We ran LDA on r²SCAN+rVV10 geometries on a (0001) slab in vacuum with 6 cation layers cleaved from bulk wurtzite GaN (space group P6_3mc) (2×2 cell, adsorbates: OH⁻ (positive face) and H⁺ (negative face), coverage 2 per 35 Å² on each face) (remark: not checked against measurements; unsure, as the film's gap is nearly or fully closed in r2SCAN+rVV10; includes the effect of the field from its faces' net charge) and found that its slab energy in excess of the bulk crystal and free H2O at 0 K, divided by the total area of both surfaces is 0.994 J/m^2, its ΔE vs. bulk WZ (P63mc) + free H2O at 0 K is 181.7 meV per cation and its H2O uptake energy of the bare film, normalised to the number of charge pairs placed on its faces (negative if favourable) is -4.886 eV.

When an unsupported (100) nanosheet of 2 cation layers taken from the Pbcn polymorph of GeO2 (isostructural with α-PbO2) (indexed with a = 4.3 Å, b = 5.3 Å, c = 4.8 Å, no adsorbates) is calculated with r²SCAN on r²SCAN+rVV10 geometries (remark: not checked against measurements; the film left that phase as it relaxed, and what it became depends on the search), the surface excess energy per unit area relative to the parent crystal, averaged over both sides is 1.614 J/m^2, the formation energy from the bulk rutile polymorph (P42/mnm) is 1388.3 meV per cation and the abs. face-to-face vacuum-level offset is 0.00 eV.

We ran LDA on r²SCAN+rVV10 geometries on an unsupported 2-cation-layer (010) slab cleaved from ferroelectric o-Hf0.5Zr0.5O2 (Pca21) (P ∥ c, Hf/Zr layer-ordered, relaxed in-plane lattice parameters, as-cut areas, clean surfaces) (remark: not checked against measurements; the film left that phase as it relaxed, and what it became depends on the search) and found that its surface excess energy per unit area relative to the parent crystal, averaged over both sides is 0.974 J/m^2 and its energy above the bulk monoclinic (P21/c) polymorph is 850.9 meV per cation.

When an unsupported 8-cation-layer (011) slab cleaved from ferroelectric o-ZrO2 (Pca21) (polar axis [001], F-substituted surfaces, 3 O per 38 Å² on each face exchanged for 2 F apiece) is calculated with PBEsol on r²SCAN+rVV10 geometries (remark: not checked against measurements; includes the effect of the field from its faces' net charge), the surface excess energy per unit area, averaged over the top and bottom surfaces and referenced to the crystal and free HF and H2O at 0 K is -0.768 J/m^2 and the energy measured from bulk monoclinic (P21/c) and reservoirs of free HF and H2O at 0 K is -174.5 meV per cation.

When an unsupported 8-cation-layer (101) slab cleaved from ferroelectric o-HfO2 (Pca21) (polar axis [001], Cl-substituted surfaces, 1 O per 36 Å² on each face exchanged for 2 Cl apiece) is calculated with r²SCAN+rVV10 (remark: not checked against measurements; includes the effect of the field from its faces' net charge; it may have no barrier to the lower form; only metastable), the surface excess energy per unit area, averaged over the top and bottom surfaces and referenced to the crystal and free HCl and H2O at 0 K is 1.089 J/m^2, the energy measured from bulk monoclinic (P21/c) and reservoirs of free HCl and H2O at 0 K is 354.0 meV per cation and the relative energy (vs. this slab's lowest-energy structure found) is 71 meV per cation.

We ran LDA on r²SCAN+rVV10 geometries on a free-standing (001) film of 2 cation layers cut from α-PbO2-type (Pbcn) SnO2 (indexed on a 4.7 × 5.7 × 5.2 Å cell, bare) (remark: not checked against measurements; the film left that phase as it relaxed, and what it became depends on the search) and found that its surface excess energy per unit area relative to the parent crystal, averaged over both sides is 1.639 J/m^2, its formation energy from the bulk rutile polymorph (P42/mnm) is 1421.3 meV per cation and its abs. face-to-face vacuum-level offset is 0.00 eV.